Computed values

ZnNaCl3 [Cmc21] by rVV10 -> volume 25 Å³/atom
NiAgYB2C [I-4m2] by N12 -> volume 12 Å³/atom